Computed values

Calculations on the Au interstitial in baddeleyite-type hafnium oxide (charge +2, spin 1/2, about Ci symmetry, nucleus: O with 1 Au at 2.09 Å and 3 Hf at 2.13 to 2.26 Å, 2.09 Å from the atom with the most spin, mean of 2 alike) with r2SCAN on HSE06 geometries (remark: this charge is never the stable one) yield a quadrupole coupling eQVzz/h of ¹⁷O of -5.35 MHz and a net spin on the atom (in its Voronoi cell) of 0.136 electrons. With DD-PBE0 on HSE06 geometries, we obtain for Al-site Sn in sapphire (alumina) (charge 0, spin 1/2, about C3 symmetry, nucleus: O with 4 Al at 1.82 to 2.00 Å, 4.21 Å from the atom with the most spin, mean of 3 alike) (remark: this charge is never the stable one; the sign means little, as η is near 1) a quadrupole coupling eQVzz/h of ¹⁷O of -2.17 MHz. With HSE06, we obtain for O-site As in m-zirconia (charge +2, spin 1/2, on the O site with 3 Zr at a mean 2.09 Å, about C1 symmetry, nucleus: O with 3 Zr at 2.10 to 2.23 Å and 1 As at 2.28 Å, 2.28 Å from the atom with the most spin) (remark: this charge is never the stable one; the sign means little, as η is near 1) a quadrupole coupling eQVzz/h of ¹⁷O of 2.09 MHz and a field-gradient asymmetry η of 0.94. With r2SCAN on HSE06 geometries, we obtain for Ge-site B in hexagonal germanium dioxide (charge +1, spin 1, about C1 symmetry, nucleus: O with 1 B at 1.56 Å and 1 Ge at 1.90 Å, with the most spin) (remark: a lower, rearranged state exists; the sign means little, as η is near 1) a quadrupole coupling eQVzz/h of ¹⁷O of -10.2 MHz. With r2SCAN on HSE06 geometries, we obtain for the F interstitial paired with the F interstitial in quartz (silica) (space group P3221) (charge -1, spin 1/2, about C1 symmetry, nucleus: O with 2 Si at 1.66 to 1.85 Å, with the most spin) (remark: this charge is never the stable one; HSE06, which gave the structure, may spread the hole too far; the sign means little, as η is near 1) a quadrupole coupling eQVzz/h of ¹⁷O of -7.12 MHz. With r2SCAN on HSE06 geometries, we obtain for O-site F paired with O-site N in bixbyite indium oxide (charge +1, spin 1/2, about C1 symmetry, nucleus: O with 4 In at 2.17 to 2.22 Å, 2.91 Å from the atom with the most spin) a quadrupole coupling eQVzz/h of ¹⁷O of 1.89 MHz and a net spin on the atom (in its Voronoi cell) of 0.043 electrons. With r2SCAN on HSE06 geometries, we obtain for Se on O's site in wurtzite ZnO (space group P63mc) (charge +1, spin 1/2, about C1 symmetry, nucleus: O with 4 Zn at 1.92 to 2.00 Å, 3.25 Å from the atom with the most spin) a quadrupole coupling eQVzz/h of ¹⁷O of -1.23 MHz and a net spin on the atom (in its Voronoi cell) of 0.036 electrons. With HSE06, we obtain for Ga-site Cu in monoclinic gallium oxide (charge 0, spin 1, on the Ga site with 6 O at a mean 2.00 Å, about Cs symmetry, nucleus: O with 3 Ga at 1.87 to 2.08 Å and 1 Cu at 1.98 Å, 1.98 Å from the atom with the most spin) (remark: the sign means little, as η is near 1) a quadrupole coupling eQVzz/h of ¹⁷O of 2.15 MHz and a field-gradient asymmetry η of 0.93. With PBEsol on HSE06 geometries, we obtain for Zn-site Al paired with the O self-interstitial in IGZO (space group P2/m) (Ga and Zn ordered in rows, charge 0, spin 1/2, about C1 symmetry, nucleus: O with 1 Al at 1.82 Å, 1 Ga at 1.82 Å, 1 O at 2.05 Å and 1 Zn at 2.24 Å, part of the defect, 2.05 Å from the atom with the most spin) (remark: this charge is never the stable one; the sign means little, as η is near 1) a quadrupole coupling eQVzz/h of ¹⁷O of -4.92 MHz. With r2SCAN on HSE06 geometries, we obtain for O-site N paired with the H interstitial in hafnium silicate (space group I41/amd) (charge -1, spin 1/2, about C1 symmetry, nucleus: O with 1 Si at 1.61 Å and 2 Hf at 2.18 to 2.19 Å, 2.19 Å from the atom with the most spin) (remark: this charge is never the stable one; the sign means little, as η is near 1) a quadrupole coupling eQVzz/h of ¹⁷O of -2.51 MHz. With r2SCAN on HSE06 geometries, we obtain for a vacancy of Mg in MgO (space group Fm-3m) (charge +1, spin 3/2, about C2v symmetry, nucleus: O with 5 Mg at 2.01 to 2.05 Å, 3.07 Å from the atom with the most spin) (remark: HSE06, which gave the structure, may spread the hole too far; the sign means little, as η is near 1) a quadrupole coupling eQVzz/h of ¹⁷O of -0.94 MHz. With r2SCAN on HSE06 geometries, we obtain for a vacancy of O next to a vacancy of Ti in tetragonal SrTiO3 (space group I4/mcm) (charge -1, spin 1/2, on the O site with 4 Sr and 2 Ti at a mean 2.49 Å, about C1 symmetry, nucleus: O with 2 Ti at 1.88 to 2.08 Å and 2 Sr at 2.74 to 2.75 Å, 2.32 Å from the atom with the most spin) (remark: this charge is never the stable one; some of the distortion may be the host's own) a quadrupole coupling eQVzz/h of ¹⁷O of -3.41 MHz and a net spin on the atom (in its Voronoi cell) of 0.260 electrons. Calculations on the O self-interstitial in rutile tin dioxide (charge +1, spin 1/2, about C1 symmetry, nucleus: O with 1 O at 1.31 Å and 2 Sn at 2.09 to 2.34 Å, part of the defect and with the most spin, mean of 2 alike) with HSE06 (remark: the sign means little, as η is near 1) yield a quadrupole coupling eQVzz/h of ¹⁷O of -13.5 MHz and a field-gradient asymmetry η of 0.91. With r2SCAN on HSE06 geometries, we obtain for Ti-site W in rutile (titanium dioxide) (charge +1, spin 1/2, about D2h symmetry, nucleus: O with 3 Ti at 1.94 to 1.97 Å, 4.62 Å from the atom with the most spin, mean of 4 alike) (remark: the sign means little, as η is near 1) a quadrupole coupling eQVzz/h of ¹⁷O of 1.28 MHz. With DD-PBE0 on HSE06 geometries, we obtain for the H interstitial in HZO (space group Pc) (polar orthorhombic phase, Hf and Zr in alternate (001) planes, charge 0, spin 1/2, about C1 symmetry, nucleus: O with 2 Hf at 2.12 to 2.27 Å and 2 Zr at 2.14 to 2.22 Å, 2.22 Å from the atom with the most spin) (remark: this charge is never the stable one; the sign means little, as η is near 1) a quadrupole coupling eQVzz/h of ¹⁷O of -1.14 MHz. With r2SCAN on HSE06 geometries, we obtain for C on N's site next to interstitial H in Si2N2O (space group Cmc21) (charge -1, spin 1/2, about C1 symmetry, nucleus: O with 2 Si at 1.60 to 1.64 Å, 2.34 Å from the atom with the most spin) (remark: this charge is never the stable one) a quadrupole coupling eQVzz/h of ¹⁷O of -5.06 MHz and a net spin on the atom (in its Voronoi cell) of 0.050 electrons. Calculations on C-site N paired with the O interstitial in 4H-silicon carbide (4H polytype, charge 0, spin 1/2, on the quasi-cubic site of C, about Cs symmetry, nucleus: O with 1 C at 1.41 Å and 2 Si at 1.62 to 2.07 Å, part of the defect, 1.62 Å from the atom with the most spin) with r2SCAN on HSE06 geometries (remark: this charge is never the stable one) yield a quadrupole coupling eQVzz/h of ¹⁷O of -8.76 MHz and a net spin on the atom (in its Voronoi cell) of 0.005 electrons. Calculations on a vacancy of Ge next to interstitial O in diamond-cubic Ge (space group Fd-3m) (at the measured lattice, charge -1, spin 1/2, about Cs symmetry, nucleus: O with 2 Ge at 1.84 Å, part of the defect, 2.89 Å from the atom with the most spin) with PBEsol on HSE06 geometries (remark: probably depends on the cell's size; sensitive to the k-mesh) yield a quadrupole coupling eQVzz/h of ¹⁷O of -8.39 MHz and a net spin on the atom (in its Voronoi cell) of 0.022 electrons. Calculations on interstitial H next to interstitial H in hexagonal La2O3 (space group P-3m1) (charge -1, spin 1/2, about C2 symmetry, nucleus: O with 4 La at 2.36 to 2.45 Å and 1 H at 2.46 Å, 2.46 Å from the atom with the most spin, mean of 2 alike) with r2SCAN on HSE06 geometries (remark: this charge is never the stable one) yield a quadrupole coupling eQVzz/h of ¹⁷O of -0.50 MHz and a net spin on the atom (in its Voronoi cell) of 0.057 electrons.